Computed values

compound; symmetry; case; method; result
orthorhombic Ru3Mo; #44; -; PBE; "density of states within about 0.2 eV of the Fermi level 0.852 states/eV per atom; mean Fermi velocity 4.935 10⁵ m/s"
rhombohedral IrFe2OsTa4; #166; uniaxial strain ε = -1.2% along [0001]; PBEsol; "density of states within about 0.2 eV of the Fermi level 0.828 states/eV per atom; spin polarisation near the Fermi level 27.99 %; largest spin moment on one atom 1.698 μB; energy relative to the unstrained cell 1.606 meV/atom; uniaxial stress, positive in tension -2.931 GPa"
tetragonal PbMg2SbBr3; #123; -; PBE+D3; density of states within about 0.2 eV of the Fermi level 0.133 states/eV per atom
orthorhombic Co2SiGe; #26; -; PBE; density of states within about 0.2 eV of the Fermi level 0.701 states/eV per atom
WP; I41md; +3% uniaxial strain along [100]; PBEsol; "density of states within about 0.2 eV of the Fermi level 0.523 states/eV per atom; mean Fermi velocity 4.889 10⁵ m/s; energy relative to the unstrained cell 11.14 meV/atom; uniaxial stress, positive in tension 8.344 GPa"
tetragonal CuLiH2; #123; -; optB88-vdW; density of states within about 0.2 eV of the Fermi level 0.059 states/eV per atom
tetragonal AlCuLa2; #123; uniaxial strain ε = -1.5% along [001]; PBEsol; "density of states within about 0.2 eV of the Fermi level 0.882 states/eV per atom; mean Fermi velocity 3.155 10⁵ m/s"
tetragonal SrPd2AsBi; #107; with the lattice vectors of SrPd2AsSb; r²SCAN; density of states within about 0.2 eV of the Fermi level 0.374 states/eV per atom